Calculated properties

Compound  Symmetry  Case  Theory  Result
tetragonal RbClO4 (rubidium perchlorate)  I4_1/amd, tetragonal  -  r²SCAN  theoretical electronic band gap 6.43 eV
hexagonal ordered In0.5Ga0.5Te  P6_3mc, hexagonal  -  r²SCAN  CBM effective mass 0.26 m_0
hexagonal BeLi7B  P-6m2, hexagonal  -  r²SCAN  ΔEf 0.11 eV per atom
tetragonal MoHf2B2  P4/mbm, tetragonal  -  GGA-PBEsol  magnetization M 0.00 μB per atom
hexagonal BeTiB  P-6m2, hexagonal  -  r2SCAN+rVV10  magnetization M 0.00 μB per atom
LuAuO2  R-3m  temperature: 300  Boltzmann equation in r2SCAN  average κL (r2SCAN, 300 K) 7.4 W m⁻¹ K⁻¹
orthorhombic WRb2N2F2  Fmm2, orthorhombic  -  r²SCAN  ΔEf -1.59 eV per atom
orthorhombic Ti2NdNaO6  Cmcm, orthorhombic  -  r²SCAN  ΔEf -3.30 eV per atom